Computed values

Compound; Space group; Case; Theory; Result
WTi4; C2/m; -; GGA-PBEsol; E_form 0.01 eV/atom
Mo₂Co₂Al; Immm, no. 71; -; EAM (force field); lowest optical-branch frequency at the BZ center (negative for an imaginary mode) 97.02 1/cm
Sn₂PtTe₆; P-3m1, no. 164; -; r2SCAN+rVV10; DOS within ~0.2 eV of EF 0.332 states/eV per atom
Sn₂BiSbTe₅; P1, no. 1; -; GGA-PBEsol; E_form -0.18 eV/atom
PbTaNbO₆; P-1, no. 2; P-1 chemical order, 33% hetero-pairs; r²SCAN; atomic volume 14.9 Å³ per atom
BaSrRu₂O₆; Imm2, no. 44; -0.75% uniaxial strain parallel to [001]; r²SCAN; net spin moment 0.40 μB/atom
ZnSnSSe; P6₃mc, no. 186; under biaxial strain of +0.5% in the (0001) plane; r2SCAN+rVV10; atomic volume 26.3 Å³ per atom
Mg₃S₂Te; P6₃mc, no. 186; -; HSE; "length of lattice vector a 4.200 Å; lattice parameter c 20.35 Å; D_calc 2.827 g cm⁻³; mean nearest-neighbour distance 2.499 Å"